Computed values

Calculations on a hexagonal wurtzite Al0.86B0.14N(0001) slab between the N-terminated (111) surfaces of two VN electrodes shorted together (8 cation planes thick, ordered alloy with zigzag chains of the rarer cation, rock-salt VN strained to fit the film, single domain, at the interface that the polarization points toward) with r2SCAN+rVV10 (remark: not checked against measurements; an electrode reconstructed; an interface reacted) yield an interfacial separation (outermost film cations to first electrode plane) of 1.87 Å, a Δz_buckling (first electrode layer) of 0.12 Å, an area-normalized Bader charge of the adjacent half-electrode of -6.70 e/nm², an average Bader charge per N atom in the film's outermost N layer of -2.34 e and a Δz_max of the film's N beyond its outermost cations of -0.49 Å.
Calculations on Hf0.5Zr0.5O2 in the tetragonal P42/nmc phase with 6.25% zinc and 6.25% tungsten substitution on the cation sublattice (relaxed lattice parameters and positions (zero stress), one Hf14Zr14Zn2W2O64 SQS, no configurational averaging) with r2SCAN+rVV10 (remark: the tetragonal cell is distorted, and is tetragonal only on average; the cell is held, and may deform if free) yield an effective polar-mode frequency of 176 1/cm.
With r2SCAN+rVV10, we obtain for a gain peak (mostly the N-C stretch of CH2 bonded to C and N) in the infrared difference spectrum (after less before, reacting groups only, field normal to the surface, 20 cm-1 line width) of the step N-H* + Hf(NEtMe)4 → N-Hf(NEtMe)3* + HNEtMe on Si(100)-(2×1), with one NH2 and one H on each dimer, and every NH2 on the same side of the row (1.2 nm² cell) (remark: the product may have lower forms) a harmonic frequency of 1167 1/cm.
Calculations on a C atom (bonded to H and 2 C) of intact adsorbed hexafluoroacetylacetone (enol) on fluorinated wurtzite ZnO(10-10), with 11.9 F per nm² (coverage 0.75 per nm²) with r2SCAN ΔSCF on r2SCAN+rVV10 geometries (remark: not checked against measurements; the surface is metastable, as it has a lower form; at best metastable, as a reacted form is lower; a bond of the surface opens) yield an initial-state part of the C 1s shift (relative to C bonded to H and 2 C in gaseous Hhfac) of 1.17 eV.
With B3LYP-D4/C-PCM, we obtain for the second intermediate in the aqueous cleavage of the Si-Ge bond of Si(GeH3)(OH)F-GeH3 (a cluster model of SiGe) by HF (3 further explicit waters, etchant at 1 mol/L, associative path; at this point: with the bond broken and a new group on the center) a Si-Ge bond distance (bond to the leaving group) of 4.352 Å.
With RPBE//rev-vdW-DF2, we obtain for Al(CH3)2F adsorbed on Al-terminated D023-ZrAl3(110) (remark: the same calculation in rev-vdW-DF2 missed its lab check; some starts fell apart, so it may be short-lived) a chemisorption or physisorption energy (negative if bound) of -0.78 eV and a formation energy taking Al(s), CH4(g), HF(g) and H2(g) as the reference states of -0.74 eV.
Calculations on the Gd_Al defect in Al7BN8 (Cm) (alloy with ordered site occupancy, 4b crystallographic site with 4 adjacent nitrogen atoms, 1.90 Å away on average) with HSE06 (remark: the carriers may be the host's own; a charge may not be stable; a further charge may be stable) yield a lower limit of the stable charge states of -2 e.
With a mean-field microkinetic model on r2SCAN+rVV10//rev-vdW-DF2 (worse than guessing on published processes), we obtain for thermal ALD of TiSi on Si-terminated TiSi(210) (axes b < c < a) from Ti(CH3)2Cp2, then SiH4 (doses: 10 Pa for 2 s then 100 Pa for 10 s, with 5 s purges) (remark: this model missed its lab check; growth from the precursor alone may be false; the model has no sink for the precursor's carbon, so any that stays limits growth; no growth of TiSi, with solid SiC favoured; that may be false, as this functional puts deposition too far uphill) a net Si loading per cycle at T = 400 °C of 0.00 atoms/nm² and a net Ti loading per cycle at T = 400 °C of 0.00 atoms/nm².
With HSE06, we obtain for the Te_Se substitution with a neighbouring V_Se on the far side of free-standing 1L 2H-WSe2 (remark: such sites, shapes and spins missed their lab check) a net spin magnetic moment (q = 0) of 0.0 Bohr magnetons, a nearest-neighbour Te–W distance in charge state 0 of 2.68 Å, a net Bader charge of Te in the 0 charge state of -0.26 e, a net spin magnetic moment (q = -1) of 1 Bohr magnetons, a nearest-neighbour Te–W distance in charge state -1 of 2.69 Å and a net Bader charge of Te in the -1 charge state of -0.32 e.
Calculations on an O vacancy near the interface of amorphous HfO2 on amorphous Al2O3 (1.9 Å into the amorphous Al2O3 from interface 1) with HSE06 (remark: one site in one model; a metastable level; a lower structure may be missing; this method missed its lab check) yield a (+2/+1) charge transition level above the a-HfO2 VBM of 4.32 eV.
With r2SCAN ΔSCF on HSE06 geometries, we obtain for a Si atom (bonded to 3 O at 1.60 to 1.62 Å and 1 Si at 2.34 Å; bonded to the added O; 1.4 Å into the amorphous SiO2 from the interface) at a Si dangling bond (backed by two O and one Si) with added O (charge -1; 1.8 Å into the amorphous SiO2 from the interface) in a stack of SiO2 on Si(110) (remark: atoms' shifts narrowly missed their lab check; one small model of the interface; the frozen core made Si's shifts 12% too large in test molecules; includes this model's interface dipole) a Si 2p core-level shift relative to the mean binding energy inside defect-free Si of 2.32 eV.
With r2SCAN+rVV10, we obtain for a 6-atom Mn cluster on bare NiAl(110) (lowest form found, unreacted with the surface) (remark: this method missed its lab check) an average adatom–adatom binding energy per atom of the cluster, isolated-adatom reference (positive = attractive) of 0.16 eV, a ΔE for detaching one adatom to infinite separation on the surface of 0.24 eV, an Eb/n relative to isolated gas-phase atoms (positive = bound) of 3.08 eV, a fragmentation energy into adsorbed clusters of 4 and 2 atoms of 0.64 eV and a fragmentation energy into adsorbed clusters of 3 and 3 atoms of 0.64 eV.
With r2SCAN+rVV10 on rev-vdW-DF2 geometries, we obtain for an ordered monolayer of the alkyne C8H6 (R-C≡CH → RCC* + ½ H2, R = phenyl) on bare Ni(111) substrate (remark: this kind of calculation missed its lab check) a surface coverage that minimizes the energy per molecule (out of 3.21, 3.85 and 4.81) of 3.21 molecules/nm².
With HSE06 on r2SCAN geometries, we obtain for an O atom (bonded to 1 In, 1 Ga and 1 Zn; 2.85 Å from the defect) at an O vacancy (charge 0; the missing O was bonded to 1 In and 2 Ga; nearest metals Ga at 1.5 Å, Ga at 1.6 Å, In at 2.3 Å, Zn at 2.9 Å and Zn at 2.9 Å) in non-crystalline In–Ga–Zn oxide with [In]:[Ga]:[Zn] = 1:2:1 (remark: such values missed their lab check; a learned potential made the glass; the sign means little, as η is near 1) a ¹⁷O NMR quadrupolar coupling parameter C_Q of 4.75 MHz.
With DD-r2SCAN, we obtain for the Va_O–Va_Zr center in HZO (Pc) (at an O site coordinated by 2 Hf and 1 Zr (mean distance 2.11 Å), magnetic moment 1 μB in charge state +1 and 0 μB in charge state 0, metastable configuration in charge state 0) (remark: the host also self-traps holes; such barriers missed their lab check, and real ones can be far lower) a Marcus barrier for valence-band hole capture by the 0 charge state of 0.01 eV.
With CCSD(T)//ωB97X-D3(BJ), we obtain for the gas-phase dissociative ionization e⁻ + SiF3(NHtBu) → SiF2(NHtBu)⁺ + F + 2 e⁻ (remark: not checked against measurements) a 0 K thermochemical limit for the reaction of 14.09 eV.
With TASK on r2SCAN geometries, we obtain for InGaZnO4 (R3m) with Sn on 25% of the Zn sites (3.1×10²¹ cm⁻³) (crystal with Ga and Zn in separate layers, periodic array of neutral dopants, at the undoped r2SCAN lattice, site symmetry m, no spin-orbit coupling) (remark: not checked against measurements) a calculated EC − EV of the undoped host of 2.669 eV.
Calculations on the pre-reaction complex of the gas-phase protolysis IrF6 + PH3 → Ir(PH2)F5 + HF (quartet state) with PBE0-D3(BJ)//ωB97X-D3(BJ) (remark: not checked against measurements; strong spin-orbit coupling is left out) yield an enthalpy minus the summed enthalpies of the isolated reactants, all at 298 K of -48.6 kJ/mol.
Calculations on a Ga atom (bonded to 4 O at 1.82 to 1.90 Å) in non-crystalline In–Ga–Zn oxide with [In]:[Ga]:[Zn] = 10:1:1 (pristine, quenched model 5) with HSE06 on r2SCAN geometries (remark: such values missed their lab check; a learned potential made the glass) yield a ⁷¹Ga quadrupole coupling C_Q (eQV_zz/h) of 19.7 MHz.
With r2SCAN+rVV10, we obtain for a β-Ga2O3(010) slab in vacuum (10 cation layers, bulk space group C2/m) (H2O adsorbed on both surfaces at 2 per 69 Å² each, indexed to lattice parameters 12.2, 3.0 and 5.8 Å) (remark: not checked against measurements) a surface stress along the 5.81 Å cell edge (tensile positive) of -0.02 N/m, a surface stress component perpendicular to the 5.81 Å axis (positive in tension) of 0.93 N/m and an absolute in-plane shear surface stress parallel to the 5.81 Å cell edge of 0.45 N/m.
Calculations on an O atom (bonded to 1 In, 1 Ga and 2 Zn; 2.86 Å from the defect) at an O vacancy holding two H (charge +2; as one H on metal and a hydroxyl; the missing O was bonded to 3 In and 1 Zn; nearest metals In at 2.0 Å, Zn at 2.3 Å, In at 2.4 Å, In at 2.8 Å and Zn at 2.8 Å) in amorphous In-Ga-Zn oxide (In:Ga:Zn = 2:1:3) with r2SCAN (remark: such values missed their lab check; a learned potential made the glass) yield a ¹⁷O NMR quadrupolar coupling parameter C_Q of -1.85 MHz and a quadrupolar asymmetry parameter ηQ of 0.41.
With r2SCAN, we obtain for the Mg_Si–P_Si center in quartz (silicon dioxide) (P3_221) (spin magnetic moments of 1 and 0 μB in charge states 0 and -1, respectively) (remark: from an extrapolated curve; such barriers missed their lab check, and real ones can be far lower) a classical thermal barrier for hole capture from the 1D configuration-coordinate model, starting charge state -1 of 0.33 eV.
Calculations on an O atom (neighbours Zn at 1.91 Å (which has 3 O), In at 2.11 Å (6 O), Zn at 2.13 Å (4 O), Zn at 2.18 Å (4 O); 2.73 Å from the defect) at an O vacancy (charge +2; the missing O was bonded to 4 Zn; nearest metals Zn at 1.5 Å, Zn at 1.9 Å, Zn at 2.8 Å, Zn at 2.9 Å and Zn at 3.0 Å) in a-In-Zn-O (cation ratio In:Zn = 1:3) (spectral broadening 1 eV, measured ZnO peak used as the energy calibration standard) with LAK with a full core hole on r2SCAN geometries (remark: such values missed their lab check; a learned potential made the glass; includes a lasting rearrangement of the glass) yield an O K-edge XANES onset energy at σ = 0.25 Mb of 531.72 eV, an O K-edge XAS centroid (528–548 eV) of 538.08 eV, an O K-edge XANES peak energy (peak 1 of 2) of 534.1 eV and a hν at the 2nd of 2 O K-edge absorption maxima of 544.2 eV.
With PBEsol, we obtain for rock-salt MgO with 2 Sc for Mg and 2 Li for Mg in 16 formula units (lowest arrangement found, stress-free, space group C2/m) (remark: not checked against measurements) a lowest optical phonon frequency at q = 0 (32-atom cell, no non-analytic correction) of 202 1/cm and a highest Γ-point optical phonon frequency (32-atom cell, without LO-TO splitting) of 639 1/cm.
Calculations on gaseous RuO2Br (name: bromodioxoruthenium) with binary-encounter-Bethe (BEB) theory on G0W0 levels//ωB97X-D3(BJ) (remark: not checked against measurements) yield a rate coefficient for ionization by electron impact (Maxwell–Boltzmann distribution, k_BT_e = 2 eV) of 2.3e-16 m³/s, a rate coefficient for ionization by electron impact (Maxwell–Boltzmann distribution, k_BT_e = 3 eV) of 2.1e-15 m³/s, a rate coefficient for ionization by electron impact (Maxwell–Boltzmann distribution, k_BT_e = 5 eV) of 1.5e-14 m³/s and a rate coefficient for ionization by electron impact (Maxwell–Boltzmann distribution, k_BT_e = 10 eV) of 7.8e-14 m³/s.
Calculations on the Ga_Zr–N_O center in baddeleyite (zirconium oxide) (charge +1, spin 1/2, on the O site with 3 Zr at a mean 2.09 Å, about C1 symmetry, nucleus: O with 3 Zr at 2.11 to 2.22 Å, 2.73 Å from the atom with the most spin) with r2SCAN on HSE06 geometries (remark: this charge is never the stable one) yield a nuclear quadrupole coupling constant of ¹⁷O of -0.30 MHz and a Voronoi spin population of the atom of 0.023 electrons.
With rev-vdW-DF2, we obtain for an ordered monolayer of the alcohol C8H18O (R-OH → RO* + ½ H2, R = octyl) on bare TiN(100) (3.74 molecules per nm², 1 per cell) a number of gauche defects in the chains of 0 per cell, a mean count of surface attachment bonds of 1 per molecule and an adsorbate oxygen to surface titanium bond length of 1.84 Å.
Calculations on an added O atom (bonded to 5 Ti at 2.07 to 2.31 Å; in the electrode's outer plane) at O on N's site (in the electrode's outer plane) in a stack of MIM structure with a monoclinic ZrO2(010) dielectric, TiN(001) electrodes and 5.5 × 10¹⁴ cm⁻² of excess O with PBEsol ΔSCF on r2SCAN geometries (remark: atoms' shifts narrowly missed their lab check; one small model of the interface; the shift's zero is unsure by a few tenths of an eV) yield an O 1s binding energy shift referenced to the average in defect-free monoclinic ZrO2(010) at 3–5.5 Å from the metal of 0.02 eV, an initial-state part of the O 1s XPS chemical shift, measured from the mean line position 3–5.5 Å away from the metal in (010)-oriented monoclinic ZrO2 with the defect absent of 0.78 eV and a final-state contribution to the O 1s core-level shift relative to the average line 3 to 5.5 Å from the metal in defect-free monoclinic ZrO2(010) of -0.76 eV.
With r2SCAN+rVV10, we obtain for Zn at the coherent Cu(111)/bilayer h-BN interface (1 solute per 0.66 nm², 1:1 surface unit cell match, twist angle 0°, BN strain 0.7% and 0.7%) (remark: the same calculation in r2SCAN missed its lab check; an idealized interface, with no sites tried inside the BN; includes a transfer of charge that parted faces wouldn't have) a Rice-Wang change in work of separation per solute atom, solute on the BN fracture surface (negative if embrittling) of 2.02 eV and a solute effect on work of separation, ΔW_sep per unit area, solute on the BN cleavage surface of 0.49 J/m^2.
With r2SCAN+rVV10, we obtain for the band of the bend of OH bonded to two Al (mixed with the bend of CH bonded to two C and Ru; the highest in wavenumber of 3 such; one mode per cell) at the reacting site after the step Ru(chd)(CO)3 → Ru(chd)(CO)2* + CO (chd = 1,3-cyclohexadiene) on hydroxyl-terminated α-Al2O3(0001) (15.3 μ-OH/nm²) (1.4 nm² supercell) (remark: such values missed their lab check in r2SCAN+rVV10; the product may have lower forms) a harmonic frequency of 943 1/cm and a harmonic wavenumber ν̃ of the deuterated analogue (D instead of H) of 722 1/cm.
Calculations on the etch step SF4(g) → 2 F (each on 1 In) + SF2 (on 1 As) (SF4 breaking its S-F bond) on bare InAs(110) surface (surface unit cell of 1.57 nm²) with transition-state theory on ωB97M-V//r2SCAN+rVV10 (remark: not checked against measurements; the saddle may be that of another motion) yield a log10 of the rate per vacant site in s⁻¹ for barrier crossing from the gas phase, 1 Torr and 25 °C of 4.7, a log10 of the rate per vacant site in s⁻¹ for barrier crossing from the gas phase, 1 Torr and 250 °C of 3.0, a log10 of the rate per vacant site in s⁻¹ for barrier crossing from the gas phase, 1 Torr and 600 °C of 2.4, a log10 of the rate constant in reciprocal seconds for surmounting the barrier from the start of the path, at 25 °C of 9.3, a log10 of the rate constant in reciprocal seconds for surmounting the barrier from the start of the path, at 250 °C of 10.6 and a log10 of the rate constant in reciprocal seconds for surmounting the barrier from the start of the path, at 600 °C of 11.3.
With HISS, we obtain for C on Si's site with added H near the interface of pseudomorphic Si0.75Ge0.25 on Si(001) (3.4 angstroms inside the Si0.75Ge0.25 from interface 1) (remark: one site in one model; not checked against measurements) a passivation reaction energy Er (products minus reactants) using H2 molecules as the reference, with the Fermi level halfway between the Si0.75Ge0.25 band edges of 0.45 eV.